Computed values

crystal & symmetry & system & functional & remark & result \\
\hline
Re & P63/mmc & La on Re's site at the I2 stacking fault on (0001) & PBEsol on r2SCAN geometries & not checked against measurements; the reference site may not be converged & segregation energy at the site closest to the fault plane (negative = bound) -0.397 eV \\
nitrided SiO$_2$ on the (0001) and (000-1) faces of 4H-SiC & - & O vacancy (charge 0; 2.3 Å into the amorphous SiO2 from the interface at the C face (000-1) of 4H-SiC; nearest its centre are Si at 1.4 Å, Si at 1.4 Å and O at 2.4 Å) in a stack & PBEsol on HSE06 geometries & atoms' shifts narrowly missed their lab check; one small model of the interface & initial-state Si 2p BE shift due to the defect for the atom with the lower of 2 distinct values 1.4 Å from its center -0.12 eV; defect-induced Si 2p BE shift without final-state effects (one atom 1.4 Å from the defect center, higher signed value of the 2 site types there) -0.01 eV; initial-state ΔBE(O 1s) due to the defect (avg. of 2 atoms, 2.4 Å from defect center) 0.07 eV; initial-state ΔBE(O 1s) due to the defect (avg. of 2 atoms, 2.5 Å from defect center) 0.10 eV; defect-induced initial-state ΔE$_B$(O 1s) for one atom at a distance of 2.8 Å from the defect center -0.09 eV; defect-induced initial-state ΔE$_B$(C 1s) for one atom at a distance of 3.0 Å from the defect center 0.14 eV \\
AlTiN$_2$ & No. 141 & rhodium dopant on an aluminum site, ordered alloy & optB86b-vdW on r2SCAN geometries & not checked against measurements & heat of solution of rhodium (references: bulk Rh and bulk Al) 4.41 eV \\
In-site-doped InSb (F-43m) with 4.5×10²⁰ Mg atoms per cm³ (3.12% of that sublattice) & - & periodically repeated neutral impurity, at the pure host's r2SCAN+rVV10 lattice constants, SOC not included & LAK on r2SCAN geometries & the same calculation in HSE06 missed its lab check & doping-induced increase in optical bandgap 0.447 eV; hole effective mass from the plasma frequency 0.390 mₑ; bare plasma energy 1.26 eV \\
WC & No. 187 & WC structure, sheared on the (10$\bar{1}$1) plane in the [$\bar{1}$2$\bar{1}$0] direction, all other stresses zero & r2SCAN & - & minimum W–C distance at maximum stress among atoms that are neighbors in the unstrained crystal 2.1 Å; maximum W–C bond length at peak stress (bonds as defined in the unstrained crystal) 2.51 Å \\
hydrogen-passivated Si$_{0.5}$Ge$_{0.5}$(100)-2×1 surface (one H on each dimer atom) & - & F atom (in F3S; bonded to S; F-S 1.75 Å; one of 2 alike) of reacted SF4 (split into F3S (on Ge) and F (on Si)), θ = 0.82 nm⁻² & PBEsol ΔSCF on r2SCAN+rVV10 geometries & its lab check passed, but had no case like this; one random arrangement of the alloy; other products may be lower & F 1s core ionization energy (relative to the vacuum level of the surface with no adsorbate, calibrated using one experimental peak) 688.82 eV \\
α-Al2O3 & R-3c & Cl on O's site next to Mg on Al's site, charge +1, spin 1/2, about C1 symmetry, nucleus: Al with 6 O at 1.86 to 1.96 Å, 1.96 Å from the atom with the most spin & HSE06 & this charge is never the stable one & quadrupole coupling constant C$_Q$(²⁷Al) 3.96 MHz; asymmetry parameter η 0.84; Voronoi spin population of the atom -0.005 electrons; N$_s$↑ − N$_s$↓ in the atom's PAW sphere -0.002 electrons; local p-channel spin population (PAW-sphere projection) -0.003 electrons; d-orbital spin population in the atom's PAW sphere -0.001 electrons \\
zinc-blende GaAs & No. 216 & lithium in an interstitial position neighboring a copper dopant on a gallium site, charge -1, atom: As with 1 Cu at 2.42 Å, 3 Ga at 2.43 to 2.46 Å and 1 Li at 2.69 Å, 2.4 Å from the defect & r2SCAN & - & QTAIM atomic charge of As in the ground state -0.68 e; change in As Bader charge relative to the perfect crystal -0.01 e \\
Ru(CO)4 adsorbed on Ru(0001) precovered with 3.9 CO per nm² & - & 1.02 nm² cell & rev-vdW-DF2 & a ligand is bound by another atom than usual; an adsorbed state may be short-lived & net Bader charge of the adsorbate -1.19 e; change in work function due to adsorption 0.22 eV; harmonic ν$_{max}$ of the adsorbate 2008 cm-1 \\
unmodified AlN (10$\bar{1}$0) surface & - & ordered monolayer of the carboxylic acid C8H8O2 (R-COOH → RCOO* + H*, R = benzyl, H* on a surface anion) & BEEF-vdW on rev-vdW-DF2 geometries & this kind of calculation missed its lab check & energetically most favorable coverage on a per-molecule basis (out of 2.59, 3.24 and 4.32) 3.24 molecules/nm² \\
4H-SiC & - & platinum dopant on a carbon site, polytype 4H, cubic (k) C lattice site, charge state 0 & HSE06 (partly with r2SCAN force constants) + T-matrix & not checked against measurements; from a small supercell, whose images affect the defect strongly & lowest phonon scattering resonance frequency (sharp or broad) from phase-shift analysis 3.2 THz \\
zinc-blende ZnSe & F-43m & Pb on Zn's site, net spin 1 μB at charge +1 and 0 μB at charge 0 & HSE06 & such values missed their lab check & FWHM at 0 K of the luminescence from electron capture by a centre of charge +1 0.21 eV; emission linewidth at 0 K for hole capture by the 0 charge state 0.18 eV \\
monoclinic ZrO2 & P21/c & Si on Zr's site next to Ti on Zr's site, charge +1, spin 1/2, about C1 symmetry, nucleus: Zr with 7 O at 2.04 to 2.28 Å, 2.18 Å from the atom with the most spin & r2SCAN on HSE06 geometries & a lower, rearranged state exists & ⁹¹Zr quadrupole coupling constant C$_Q$ -30.7 MHz; Voronoi spin population of the atom -0.003 electrons \\
amorphous Si3N4 with 4.3 NH2 and 4.3 NH per nm² & - & reaction N-H* + Hf(NMe2)4 → N-Hf(NMe2)3* + HNMe2 (first ligand exchange), A = 1.16 nm² per surface cell & rev-vdW-DF2//r2SCAN+rVV10 & r2SCAN+rVV10 missed its lab check on barriers; its edge-sharing tetrahedra may be unusually reactive; one patch of a glass that a learned potential made; the path ends above the lowest product, and the step's own rise may be far lower & effective energy barrier including the desorption step (largest climb from any state to any later state) 0.54 eV \\
amorphous indium gallium zinc oxide with an atomic ratio of In:Ga:Zn = 3:1:2 & - & O atom (bonded to 2 In and 2 Zn; to 2 In and 1 Zn without the defect; 3.80 Å from the defect) at an O vacancy (charge 0; the missing O was bonded to 2 In, 1 Ga and 1 Zn; nearest metals In at 1.7 Å, Ga at 1.8 Å, In at 2.7 Å, Zn at 2.7 Å and Ga at 3.6 Å) & HSE06 on r2SCAN geometries & such values missed their lab check; a learned potential made the glass & ¹⁷O quadrupole coupling constant (C_Q) -3.55 MHz \\
CH$_3$C(CH$_3$)OH(ads) → CH$_3$C(CH$_3$)O(ads) + H(ads) on the Pt(111) surface & - & - & harmonic transition-state theory on rev-vdW-DF2 & this method missed its lab check on barriers & log10 k$_{fwd}$ (s⁻¹) at 200 °C 6.0; log10 k$_{fwd}$ (s⁻¹) at 300 °C 7.1; log10 k$_{fwd}$ (s⁻¹) at 400 °C 7.9; log10 of the reverse reaction rate per site in s⁻¹ at unit coverages and 300 °C 5.7 \\